DFT results

Q: What does DFT-PBEsol give for Li4NBr (No. 215) (remark: without LO-TO splitting)?
A: The highest optical phonon frequency at Γ is 733 cm-1.